DFT results

We ran r2SCAN on a neutral missing Co atom in FeCo2Ga4 (space group I4/mmm) (supercell of 28 atoms) (remark: doubtful) and found that its near-Fermi-level density of states (DOS, window half-width ≈ 0.4 eV) is 0.336 states/eV per atom, its degree of spin polarisation around EF is 38.07 %, its net μ_spin per cell is 0.234 Bohr magnetons and its max. atomic spin moment ms is 2.129 Bohr magnetons.
When a neutral missing Mo atom (site 2 of 2) in Mo2Rh3Co3 (space group P-6m2) (supercell of 24 atoms) is calculated with r2SCAN, the near-Fermi-level density of states (DOS, window half-width ≈ 0.4 eV) is 0.753 states/eV per atom, the degree of spin polarisation around EF is -23.23 %, the net μ_spin per cell is 12.66 Bohr magnetons and the max. atomic spin moment ms is 1.751 Bohr magnetons.
When NbWS4 (space group P2/m) is calculated with rev-vdW-DF2, the near-Fermi-level density of states (DOS, window half-width ≈ 0.4 eV) is 0.458 states/eV per atom and the mixing energy relative to NbS2 and WS2 in the R-3m structure is 1.485 meV atom⁻¹.
We ran r2SCAN-L on a neutral missing Ca atom (next to 12 Al, 3 Ca and 1 Y) in Ca3YAl8 (space group P3m1) (supercell of 36 atoms) and found that its near-Fermi-level density of states (DOS, window half-width ≈ 0.4 eV) is 0.515 states/eV per atom.
When a Se-on-S substitution in WC-type hafnium monosulfide (1 out of 18) is calculated with HSE06, the near-Fermi-level density of states (DOS, window half-width ≈ 0.4 eV) is 0.064 states/eV per atom.
We ran PBEsol on Ti2Rh5Si (space group Pbam) and found that its near-Fermi-level density of states (DOS, window half-width ≈ 0.4 eV) is 0.407 states/eV per atom.
We ran AM05 on Au4Cu (space group C2/m) and found that its near-Fermi-level density of states (DOS, window half-width ≈ 0.4 eV) is 0.295 states/eV per atom.
When Pd substituting for Ag in AgAl7 (space group Fm-3m) (1 in 4) is calculated with mBEEF, the near-Fermi-level density of states (DOS, window half-width ≈ 0.4 eV) is 0.334 states/eV per atom.
When a neutral native Y interstitial in Y8SbAs3Te4 (space group R-3m) (supercell of 32 atoms) is calculated with r2SCAN+SOC, the near-Fermi-level density of states (DOS, window half-width ≈ 0.4 eV) is 0.455 states/eV per atom.
We ran r2SCAN on CaAuZn2Ge (space group I4mm) and found that its near-Fermi-level density of states (DOS, window half-width ≈ 0.4 eV) is 0.307 states/eV per atom.
We ran WC on La3BiSe2 (space group P-3m1) and found that its near-Fermi-level density of states (DOS, window half-width ≈ 0.4 eV) is 0.527 states/eV per atom.
When a Gd-on-In substitution in Ti2InN MAX phase (1 out of 8) is calculated with r2SCAN (remark: doubtful: the cells may be in different spin or electronic states, so their differences needn't come from the stated change), the near-Fermi-level density of states (DOS, window half-width ≈ 0.4 eV) is 0.544 states/eV per atom.
We ran HSE06 on HfNi6Zn (space group P-6m2) and found that its near-Fermi-level density of states (DOS, window half-width ≈ 0.4 eV) is 0.285 states/eV per atom, its degree of spin polarisation around EF is -12.95 % and its max. atomic spin moment ms is 0.396 Bohr magnetons.
When ThSi2-type yttrium disilicide (space group I41/amd) is calculated with LDA, the near-Fermi-level density of states (DOS, window half-width ≈ 0.4 eV) is 0.457 states/eV per atom.
We ran PBEsol on an Al-on-Mg substitution (next to 5 Mg, 8 Rh and 1 Sc) in Mg4ScRh5 (space group P4/mmm) (1 out of 16) and found that its near-Fermi-level density of states (DOS, window half-width ≈ 0.4 eV) is 0.551 states/eV per atom.
We ran PBEsol on Be substituting for In in AuIn2 (space group Fm-3m) (1 in 16) (remark: doubtful) and found that its near-Fermi-level density of states (DOS, window half-width ≈ 0.4 eV) is 0.303 states/eV per atom.
We ran HISS on a Pb-on-In substitution (12-fold site) in LaFeIn5 (space group P4/mmm) (1 out of 20) (remark: not the ground state; doubtful: the cells may be in different spin or electronic states, so their differences needn't come from the stated change) and found that its near-Fermi-level density of states (DOS, window half-width ≈ 0.4 eV) is 0.378 states/eV per atom, its degree of spin polarisation around EF is -2.62 %, its net μ_spin per cell is 11.32 Bohr magnetons and its max. atomic spin moment ms is 3.025 Bohr magnetons.
When HfTa3Pt4Si4 (space group Pm) is calculated with r2SCAN, the near-Fermi-level density of states (DOS, window half-width ≈ 0.4 eV) is 0.462 states/eV per atom and the mixing energy relative to HfPtSi and TaPtSi in the Pnma structure is 5.247 meV atom⁻¹.
When BaIrAl2In2 (space group Pmc21) is calculated with HISS, the near-Fermi-level density of states (DOS, window half-width ≈ 0.4 eV) is 0.223 states/eV per atom and the mixing energy relative to BaIrIn4 and BaIrAl4 in the Pmma structure is 72.81 meV atom⁻¹.
When Pt9Pd2Sb (space group P4/mmm) is calculated with r2SCAN+D3(BJ)-ATM+SOC, the near-Fermi-level density of states (DOS, window half-width ≈ 0.4 eV) is 1.056 states/eV per atom.
When Ru substituting for Ir in BaIrNiSi2 (space group I-4m2) (1 in 5) is calculated with r2SCAN, the near-Fermi-level density of states (DOS, window half-width ≈ 0.4 eV) is 0.460 states/eV per atom.
We ran r2SCAN+rVV10 on a Bi-on-Pt substitution in 1T-platinum diselenide (space group P-3m1) (1 out of 9) and found that its near-Fermi-level density of states (DOS, window half-width ≈ 0.4 eV) is 0.184 states/eV per atom.
When a Ti-on-Nb substitution (next to 2 Nb, 4 Ni and 6 Rh) in NbRhNi (space group Amm2) (12.5% Ti doping) is calculated with r2SCAN+rVV10, the near-Fermi-level density of states (DOS, window half-width ≈ 0.4 eV) is 0.654 states/eV per atom.
We ran HSEsol+SOC on CeNiAl4 (space group Cmcm) (remark: doubtful: the average over energy may be far from the value at the Fermi level itself, and can even change the other way) and found that its near-Fermi-level density of states (DOS, window half-width ≈ 0.4 eV) is 0.504 states/eV per atom.
We ran r2SCAN+SOC on Ca2RhIn3 (space group R-3m) and found that its near-Fermi-level density of states (DOS, window half-width ≈ 0.4 eV) is 0.488 states/eV per atom.
We ran r2SCAN+D3(BJ)-ATM on a Br-on-F substitution (site 1 of 2) in Fr2KCdF6 (space group I4/m) (1 out of 18) (remark: doubtful: the average over energy may be far from the value at the Fermi level itself, and can even change the other way) and found that its near-Fermi-level density of states (DOS, window half-width ≈ 0.4 eV) is 0.646 states/eV per atom.
We ran PBEsol on a neutral missing Ti atom in Zr2Ti2VN5 (space group R-3m) (supercell of 40 atoms) and found that its near-Fermi-level density of states (DOS, window half-width ≈ 0.4 eV) is 0.398 states/eV per atom.
When RuPt4Pd3 (space group I4/mmm) is calculated with r2SCAN, the near-Fermi-level density of states (DOS, window half-width ≈ 0.4 eV) is 1.386 states/eV per atom.
When a neutral missing Mg atom in MgAu5As (space group P4/mmm) (supercell of 28 atoms) is calculated with HISS, the near-Fermi-level density of states (DOS, window half-width ≈ 0.4 eV) is 0.295 states/eV per atom.
When Ca3MgN (space group Pm-3m) is calculated with r2SCAN, the near-Fermi-level density of states (DOS, window half-width ≈ 0.4 eV) is 0.625 states/eV per atom.
When MgPd2Zn (space group I4/mmm) is calculated with r2SCAN+SOC, the near-Fermi-level density of states (DOS, window half-width ≈ 0.4 eV) is 0.255 states/eV per atom.
We ran PBEsol on a neutral Y antisite on the Pd site (next to 8 Pd and 4 Y) in YPd6Al (space group P4/mmm) (supercell of 32 atoms) and found that its near-Fermi-level density of states (DOS, window half-width ≈ 0.4 eV) is 0.442 states/eV per atom.